DFT results

aqueous H2O2–NH3 oxidation of the Ge–H bond of GeH2(GeH3)–H as a molecular model of germanium, 3 additional explicit water molecules, 1 M preassociated etchant, single-step oxidation by LC-ωPBE-D3(BJ)/SMD//B3LYP-D4 (remark: this method missed its lab check) => Gibbs energy change ΔG for forming the prereaction complex from the separated reactants at 25 °C 26.1 kJ mol⁻¹, ΔG‡ relative to separated reactants for Ge-O bond formation, H-O bond formation, Ge-H bond breaking, O-O bond breaking and H transfer, 25 °C 181.0 kJ mol⁻¹, G_rel of the product complex (25 °C, reference: infinitely separated reactants) -331.2 kJ mol⁻¹
Ru(0001) (clean), band of the symmetric Si-C stretch of CH3 bonded to Ru and Si (one mode per cell) at the reacting site after the step SiHMe3 → SiMe3* + H*, in-plane cell area of 1.0 nm² by rev-vdW-DF2 (remark: such values missed their lab check in r2SCAN+rVV10; the product may have lower forms) => harmonic frequency ω 556 cm-1
SiC (silicon carbide) (P6_3mc, #186), Ni substituting for Si at an a-type threading edge dislocation (TED), 4H crystal, dislocation running along [0001], b = 1/3⟨11-20⟩, plane of glide (1-100), energetically preferred core of those found, line coverage of one defect per 10.1 Å by HSE06 on r2SCAN geometries (remark: not checked against measurements) => equilibrium charge state q at the dislocation core for E_F = E_VBM + E_g/2 -1 e, ground-state charge of the defect in bulk material away from the dislocation, E_F at the middle of the band gap -1 e, (0/-1) transition level above the bulk valence band maximum for the defect at the dislocation core 1.33 eV, Fermi level above the bulk VBM at which the defect in the bulk changes between charge states +1 and 0 0.43 eV, Fermi level above the bulk VBM at which the defect in the bulk changes between charge states 0 and -1 0.82 eV, Fermi level above the bulk VBM at which the defect in the bulk changes between charge states -1 and -2 2.29 eV
an SnS-type monolayer of SnGeSeTe (Ge and Se above, Sn and Te below), uniform polarization reversal at fixed lattice by LDA (remark: not checked against measurements; the gap closes away from the polar form, so it's sensitive to the k-mesh) => polarization switching barrier 106.64 meV per 4-atom cell